Simulation summary

Q: What does GGA-PBEsol give for a (112̄0) slab of BaFeTeO₆ [P312] (thickness t = 7.6 Å)?
A: The vacuum work function is 6.24 eV.

Task: estimate the HSE06 hybrid DFT result for a (100)-oriented slab of YTe₂ (≈11 Å thick, Te → S substitution at the outermost Te sites).
Answer: vacuum work function 6.12 eV

Task: estimate the HSEsol result for the (110) surface of Ni3Sn2Sb [Cmcm] (17.7 Å film).
Answer: vacuum work function 4.71 eV

Q: What does GGA-PBEsol give for a (101̄0)-oriented slab of MoVC₂ (≈10 Å thick, C → Si substitution at the outermost C sites)?
A: The vacuum work function is 4.84 eV.